crystal  space group  system  theory  remark  result
TaO2I  Cmcm, orthorhombic  -  r2SCAN+rVV10  -  calculated minimum direct band gap with spin-orbit coupling 1.11 eV
CaCu2Si2(001)  I4/mmm, tetragonal  outermost layer Ca, subsurface Si and, on the other side, outermost layer Si, subsurface 2 Cu  r2SCAN  -  mean surface energy γ 1.58 J/m^2; average of the principal surface stresses (mean of both faces, tension positive) 0.2 N/m
ordered Sr0.75Ca0.25FeO3(011)  Amm2, orthorhombic  outermost layer half a layer of O, subsurface Sr2Fe2O  r2SCAN  -  E_vac − EF 5.67 eV
Cu2Zn0.25Mg0.75SiS4  Pmn21, orthorhombic  random alloy  HSE06  -  calculated SOC-corrected band gap 2.91 eV; calculated band gap bowing parameter 0.25 eV
4H-BaRuO3(10-10)  P63/mmc, hexagonal  outermost layer half a layer of Ba2O2, subsurface 2 O  r2SCAN  -  surface energy 0.97 J/m^2
ordered Hf0.5Zr0.5O2  Cmmm, orthorhombic  Hf self-interstitial  HSE06  -  (0/−1) defect level above the top of the valence band 4.83 eV; (0/−1) defect level below the bottom of the conduction band 0.48 eV
β-Si3N4  P63/m, hexagonal  defect pair of an O-on-N substitution and a P-on-Si substitution  PBE0  some electrons of O_N–P_Si(-4) may be the host's own; O_N–P_Si(-4) may not be converged; the host may rearrange around O_N(-1); some electrons of P_Si(-3) may be the host's own  pair binding energy ((O_N-P_Si)′′′′ formed from O_N′ + P_Si′′′, positive = bound) 1.13 eV
Ca3VN3  Cmcm, orthorhombic  S-on-N substitution, Wyckoff position 8g (0.19, 0.62, 0.25)  r2SCAN with HSE06 band edges  -  spectral width of the emission at T = 300 K (h⁺ capture, initial q = 0) 0.39 eV